[RPBE//rev-vdW-DF2] net deposition reaction WCl5 (g) + 5⁄3 NH3 (g) -> W (s) + 5⁄6 N2 (g) + 5 HCl (g) (remark: this method missed its lab check, putting depositions too far uphill): ΔE_elec of reaction = 1.88 eV, ΔG at 200 °C with each gas at 1 bar = -0.55 eV, ΔG at 300 °C with each gas at 1 bar = -0.94 eV, ΔG at 400 °C with each gas at 1 bar = -1.35 eV
[r²SCAN+rVV10//rev-vdW-DF2] the reaction NiCp(NO)(g) + HCHO(g) → Ni(s) + 5/2 C2H2(g) + CO(g) + H2(g) + NO(g) (remark: this method missed its lab check, putting depositions too far uphill): ΔE_elec of reaction = 6.80 eV, ΔG at 200 °C with each gas at 1 bar = 3.77 eV, ΔG at 300 °C with each gas at 1 bar = 3.23 eV, ΔG at 400 °C with each gas at 1 bar = 2.68 eV